DFT results

BaSnS₂ [P2₁/c, No. 14], (010) face, 17.8 Å film
functional: AM05
E_vac − E_CBM: 1.53 eV

HfTiSe4 [C2/m], sheet, 2 layers
functional: r2SCAN+D3(BJ)
E_vac − E_CBM: 5.43 eV